La<sub>2</sub>N<sub>3</sub>H<sub>3</sub> in P-1, #2, species: NH3 by r²SCAN -> average NH<sub>3</sub> desorption energy for complete release 0.73 eV per molecule, maximum mass loss as NH<sub>3</sub> 5.3 %